Calculated properties

[B3LYP-D4/C-PCM] Si–C scission (cluster: Si(OH)3-CH3, model for: low-k OSG, etchant: aq. OH⁻), associative path, 1 extra explicit water, 1 M etchant (remark: this method missed its lab check; B3LYP-D4 and ωB97M-V disagree, so the saddle may be misplaced; with so few waters the barrier may be far off): ΔG(lower → upper point) at T = 25 °C using the barrier-determining pair from ωB97M-V = 149.2 kJ mol⁻¹
[B3LYP-D4/C-PCM] aqueous oxidation of the Si-P bond of Si(OH)3-PH2 (a cluster model of phosphorus-doped silicon) by H2O2, reactants plus 3 explicit H2O, etchant conc. 1 M, multistep oxidative route (remark: this method missed its lab check; a lower path may exist): ΔG(lower → upper point) at T = 25 °C using the barrier-determining pair from ωB97M-V = 93.7 kJ mol⁻¹
[B3LYP-D4/C-PCM] the aqueous oxidation of the Si-Ge bond of SiH2(GeH3)-GeH3 (a cluster model of SiGe) by HO2⁻, 2 further explicit waters, etchant at 1 mol/L, multistep oxidation (remark: this method missed its lab check; ωB97M-V's barriers for Ge and SiGe are far above those from measured etch rates): ΔG(lower → upper point) at T = 25 °C using the barrier-determining pair from ωB97M-V = 59.6 kJ mol⁻¹
[B3LYP-D4/C-PCM] H2O2/HCl-mediated oxidation of the Si-Si bond of SiH(OSiH3)2-SiH3 (cluster model for native silicon oxide) in water, one-step oxidation by 1 molar preassociated etchant with 3 added explicit waters (remark: this method missed its lab check): ΔG(lower → upper point) at T = 25 °C using the barrier-determining pair from ωB97M-V = 107.6 kJ mol⁻¹
[B3LYP-D4/C-PCM] the aqueous cleavage of the Ge-Si bond of Ge(SiH3)2(OH)-SiH3 (a cluster model of SiGe) by NH2O⁻, 3 further explicit waters, etchant at 1 mol/L, associative path (remark: this method missed its lab check; ωB97M-V's barriers for Ge and SiGe are far above those from measured etch rates): ΔG(lower → upper point) at T = 25 °C using the barrier-determining pair from ωB97M-V = 91.1 kJ mol⁻¹
[B3LYP-D4/C-PCM] scission of the Si–Si bond in the Si native oxide model cluster SiH(OSiH3)2-SiH3 by aqueous NH2O⁻, extra explicit waters: 3, etchant: 1 M, mechanism: associative (remark: this method missed its lab check): ΔG(lower → upper point) at T = 25 °C using the barrier-determining pair from ωB97M-V = 21.2 kJ mol⁻¹
[B3LYP-D4/C-PCM] neutral aqueous hydrolysis of SiH(SiH3)F-H (a molecular model of silicon) at the Si–H bond, associative pathway in pure water, 3 extra explicit H2O (remark: this method missed its lab check): ΔG(lower → upper point) at T = 25 °C using the barrier-determining pair from ωB97M-V = 78.8 kJ mol⁻¹
[B3LYP-D4/C-PCM] aqueous cleavage of the Si-C bond of Si(OH)F2-CH2SiH3 (a cluster model of SiC or SiCO) by water (helped by NH3), extra explicit waters: 3, etchant: 1 M, mechanism: associative (remark: this method missed its lab check): ΔG(lower → upper point) at T = 25 °C using the barrier-determining pair from ωB97M-V = 143.6 kJ mol⁻¹
[B3LYP-D4/C-PCM] oxidation of the Si–H bond in the silicon cluster model Si(SiH3)3–H by peracetic acid in water, 3 additional explicit water molecules, 1 M etchant, single-step oxidation (remark: this method missed its lab check): ΔG(lower → upper point) at T = 25 °C using the barrier-determining pair from ωB97M-V = 129.0 kJ mol⁻¹
[B3LYP-D4/C-PCM] the aqueous cleavage of the Si-Si bond of SiH(OSiH3)2-SiH3 (a cluster model of silicon's native oxide) by F⁻ with NH4⁺, 3 further explicit waters, etchant at 1 mol/L, its parts already together, associative path (remark: this method missed its lab check; B3LYP-D4 and ωB97M-V disagree, so the saddle may be misplaced): ΔG(lower → upper point) at T = 25 °C using the barrier-determining pair from ωB97M-V = 87.0 kJ mol⁻¹
[B3LYP-D4/C-PCM] breaking of the Ge–F bond of [GeF4-F]⁻(aq) by a water molecule with the aid of HF, extra explicit waters: 3, etchant: 1 M, mechanism: associative (remark: this method missed its lab check): ΔG(lower → upper point) at T = 25 °C using the barrier-determining pair from ωB97M-V = 71.0 kJ mol⁻¹
[B3LYP-D4/C-PCM] Ge–H bond of GeH2(SiH3)–H, a SiGe cluster model, cleaved by water with H3PO4 assisting, in water, explicit solvation by 3 extra waters, 1 molar etchant, direct channel, not via an adduct (remark: this method missed its lab check; ωB97M-V's barriers for Ge and SiGe are far above those from measured etch rates): ΔG(lower → upper point) at T = 25 °C using the barrier-determining pair from ωB97M-V = 147.9 kJ mol⁻¹
[B3LYP-D4/C-PCM] aqueous Si–O scission in a SiF3-OSi(OH)3 cluster used to model SiO2 (H2O as the attacking species, F⁻ as the assisting anion), extra explicit waters: 3, etchant: 1 M, mechanism: associative (remark: this method missed its lab check; another of the molecules may react from a side branch more easily): ΔG(lower → upper point) at T = 25 °C using the barrier-determining pair from ωB97M-V = 45.7 kJ mol⁻¹
[B3LYP-D4/C-PCM] HF-induced Si–Si bond scission in the silicon model cluster Si(SiH3)(OH)2–SiH3 in the aqueous phase, extra explicit waters: 6, etchant: 1 M, mechanism: associative (remark: this method missed its lab check; rough, as its top isn't a saddle): ΔG(lower → upper point) at T = 25 °C using the barrier-determining pair from ωB97M-V = 79.4 kJ mol⁻¹
[B3LYP-D4/C-PCM] Ga–O bond cleavage in the gallium silicate cluster model [Ga(OH)3–OSi(OH)3]⁻ by aqueous H3PO4, with 3 extra explicit water molecules and 1 M etchant, route where the new group first attaches to the metal (remark: this method missed its lab check; the metal has fewer neighbors than in many solids, so may react far more easily than its film; the metal may hold too few waters; ωB97M-V's barriers on metals are below measured ones; forms with a further bridge, which can be much lower, were left out): ΔG(lower → upper point) at T = 25 °C using the barrier-determining pair from ωB97M-V = 37.2 kJ mol⁻¹
[B3LYP-D4/C-PCM] aqueous cleavage of the Si-Si bond of SiH(OH)-Si on an edge of a ten-atom cage cut from silicon and capped with H, as on a (100) face (a cluster model of silicon) by acid hydrolysis with H3O⁺, explicit solvation by 3 extra waters, 1 molar etchant, direct channel, not via an adduct (remark: this method missed its lab check; probably too high, as the hydronium must stay beside the bond): ΔG(lower → upper point) at T = 25 °C using the barrier-determining pair from ωB97M-V = 151.1 kJ mol⁻¹
[B3LYP-D4/C-PCM] the aqueous oxidation of the Si-Ge bond of Si(GeH3)(SiH3)(OH)-GeH3 (a cluster model of SiGe) by peracetic acid, 3 further explicit waters, etchant at 1 mol/L, multistep oxidation (remark: this method missed its lab check; ωB97M-V's barriers for Ge and SiGe are far above those from measured etch rates): ΔG(lower → upper point) at T = 25 °C using the barrier-determining pair from ωB97M-V = 77.9 kJ mol⁻¹
[B3LYP-D4/C-PCM] aqueous Si-H bond oxidation of an edge Si(OH)-H on a Si₁₀ cluster model of H-terminated Si(100), by H2O2 (with HF), microsolvated by 3 additional waters, 1 M etchant with its components preassociated, oxidation via a stepwise route (remark: this method missed its lab check): ΔG(lower → upper point) at T = 25 °C using the barrier-determining pair from ωB97M-V = 101.2 kJ mol⁻¹
[B3LYP-D4/C-PCM] the aqueous cleavage of the Ge-Si bond of GeH2(OH)-SiH3 (a cluster model of SiGe) by F⁻ with NH4⁺, 3 further explicit waters, etchant at 1 mol/L, its parts already together, associative path (remark: this method missed its lab check; ωB97M-V's barriers for Ge and SiGe are far above those from measured etch rates): ΔG(lower → upper point) at T = 25 °C using the barrier-determining pair from ωB97M-V = 142.3 kJ mol⁻¹
[B3LYP-D4/C-PCM] OH⁻-mediated Si–O bond scission in the SiO2 model cluster Si(OSiH3)F2-OSiH3 in water, extra explicit waters: 2, etchant: 1 M, mechanism: associative (remark: this method missed its lab check): ΔG(lower → upper point) at T = 25 °C using the barrier-determining pair from ωB97M-V = 57.6 kJ mol⁻¹
[B3LYP-D4/C-PCM] aqueous oxidation of the Si-H bond of Si-H at a corner of a ten-atom cage cut from silicon and capped with H, as on a (111) face (a cluster model of silicon) by H2O2 with HCl, one-step oxidation by 1 molar preassociated etchant with 3 added explicit waters (remark: this method missed its lab check; B3LYP-D4 and ωB97M-V disagree, so the saddle may be misplaced): ΔG(lower → upper point) at T = 25 °C using the barrier-determining pair from ωB97M-V = 108.3 kJ mol⁻¹
[B3LYP-D4/C-PCM] hydrolytic cleavage of the silicon–oxygen bond of the SiO2 model compound Si(OSiH3)3-OSiH3 facilitated by aqueous NH3, extra explicit waters: 3, etchant: 1 M, mechanism: associative (remark: this method missed its lab check): ΔG(lower → upper point) at T = 25 °C using the barrier-determining pair from ωB97M-V = 72.5 kJ mol⁻¹
[B3LYP-D4/C-PCM] aqueous Si-O scission with HF as the etching species (Si(OH)3-OSi(OH)3 cluster for SiO2), extra explicit waters: 2, etchant: 1 M, mechanism: associative (remark: this method missed its lab check): ΔG(lower → upper point) at T = 25 °C using the barrier-determining pair from ωB97M-V = 61.9 kJ mol⁻¹
[B3LYP-D4/C-PCM] Si–O cleavage reaction SiF3–OGa(OH)2(H2O) + F⁻ in water (gallium silicate cluster model), extra explicit waters: 3, etchant: 1 M, mechanism: associative (remark: this method missed its lab check; the metal has fewer neighbors than in many solids, so may react far more easily than its film; the metal may hold too few waters; forms with a further bridge, which can be much lower, were left out): ΔG(lower → upper point) at T = 25 °C using the barrier-determining pair from ωB97M-V = 26.0 kJ mol⁻¹